Computed values

Crystal & Case & Theory & Remark & Decadic logarithm of the uptake rate ratio r(Cu(111))/r(SiO$_2$) at 150 °C & Decadic logarithm of the uptake rate ratio r(Cu(111))/r(SiO$_2$) at 250 °C \\
\hline
clean Cu(111) vs. amorphous SiO$_2$ with 4.1 OH/nm² & initial uptake of (diisopropylamino)silane after the inhibitor butanethiol (100 Pa; a layer with a one-molecule gap in each cell wherever it stays), gas-phase precursor at a pressure of 10 Pa & transition-state theory on optB88-vdW//r2SCAN+rVV10 (no better than guessing on published processes) & r2SCAN+rVV10 missed its lab check on sticking probabilities; first steps on ideal surfaces, not a film's selectivity; one patch of a glass that a learned potential made; the reference surface relaxed to a lower form; the slab has a lower form; this approach missed its lab check on selectivity; uptake on Cu(111) may be too high & -27.1 & -23.0 \\